Calculated properties

1. monoclinic Ga3AlN4 (Cm), (010)-oriented surface: DFT (r2SCAN) surface energy γ 2.09 J m⁻²
2. rubinite (Ca3Ti2Si3O12): hybrid DFT (HSE06) calculated band gap 3.12 eV
3. hexagonal DyMgAl (P-62m): DFT (r2SCAN) TDDFT absorption depth at 30.4 nm 23.4 nm, TDDFT absorption depth at 58.4 nm 395.5 nm, TD-DFT reflectivity R at λ = 30.4 nm 0.77 %, TD-DFT reflectivity R at λ = 58.4 nm 0.30 %, attenuation length at λ = 30.4 nm normalized to its value at λ = 58.4 nm 0.059
4. TiMoTc2 (Fm-3m): r²SCAN, from the Fermi surface average plasma frequency 4.26 eV
5. hexagonal terbium (Tb) (P6_3/mmc), (10-12)-oriented surface: r²SCAN+rVV10 surface energy γ 1.23 J m⁻²
6. trigonal NaAgGa2O4 (P-3m1): DFT (r2SCAN) shear modulus 54 GPa, modulus of elasticity 144 GPa
7. Ba3NiO4 (R-3c), (0001) surface: DFT (r2SCAN) (remark: may be polar) surface energy γ 0.75 J m⁻²
8. BaZnSb2 (I4/mmm), (105) surface: DFT (r2SCAN) surface energy γ 0.43 J m⁻²